compound	space group	system	theory	remark	formation energy [eV]
Zr<sub>10</sub>Al<sub>6</sub>O	P-31m	neutral Zr-site vacancy (site 3 of 3), 34-atom supercell, referenced to the pure elements	DFT-PBEsol	doubtful: it includes the strain energy of another functional's geometry	2.49